Simulation summary

When MgLaSn (space group P4/nmm) is calculated with r2SCAN, the formation energy is -0.67 eV per atom.
We ran HSE06 on Pt<sub>2</sub>InSn (space group P4/mmm) and found that its formation energy is -0.45 eV per atom.
When Cu<sub>2</sub>TeBr<sub>6</sub> (space group R-3) is calculated with PET-OMat-S+D3(BJ) (machine-learned potential), the formation energy is -0.54 eV per atom.
When CdMnCr<sub>4</sub>Se<sub>8</sub> (space group F-43m) is calculated with MACE-MPA-0 (machine-learned potential), the formation energy is -0.55 eV per atom.
When SnSi<sub>4</sub>C (space group Imm2) is calculated with SCAN (remark: doubtful: it includes the strain energy of another functional's geometry), the formation energy is 0.38 eV per atom.
When AlB3Sb4 (space group Cm) is calculated with rSCAN (remark: doubtful: it includes the strain energy of another functional's geometry), the formation energy is 0.32 eV per atom.
When BaSnTe<sub>2</sub> (space group R-3m) is calculated with PET-OMat-S (machine-learned potential), the formation energy is -0.99 eV per atom.
When Na<sub>2</sub>TlInBr<sub>4</sub> (space group P2/m) is calculated with LDA, the formation energy is -1.31 eV per atom.
When Y<sub>3</sub>GaAlN<sub>5</sub> (space group R3m) is calculated with PBEsol, the formation energy is -1.14 eV per atom.
When Nb2W2CN (space group I-4m2) is calculated with HSE06 (remark: doubtful: it includes the strain energy of another functional's geometry), the formation energy is -0.45 eV per atom.
When ordered Sn<sub>0.5</sub>Ge<sub>0.5</sub>O<sub>2</sub> (space group P-42<sub>1</sub>m) is calculated with r2SCAN+rVV10, the formation energy is -1.89 eV per atom.
When Sn2Sb2Se5 (space group Cm) is calculated with BEEF-vdW, the formation energy is -0.31 eV per atom. Measurements on Sn2Sb2Se5 (phase not stated) find a formation enthalpy of -338.6 kJ/mol (298 K, EMF).